regular Zn-O bond near the a-HfO2/a-In3GaZn2O8 interface, 0.9 Å into the amorphous HfO2 from interface 1, total charge 0, reaction: among the atoms of Zn-O + HF, a step that breaks O-H and Hf-O and forms Zn-O, O-Hf and O-H | HISS + transition-state theory with a kT/h prefactor (remark: one path at one site in one model; a more direct path may be much lower; more than one step, with one saddle converged; not checked against measurements) | log10 of the zero-point-energy-corrected forward reaction frequency in Hz (s⁻¹) at 125 °C -2.1 | log10 of the zero-point-energy-corrected forward reaction frequency in Hz (s⁻¹) at 400 °C 4.3 | decadic logarithm of the ZPVE-corrected rate constant of the reverse reaction in s⁻¹ at 125 °C -10.0 | decadic logarithm of the ZPVE-corrected rate constant of the reverse reaction in s⁻¹ at 400 °C -0.4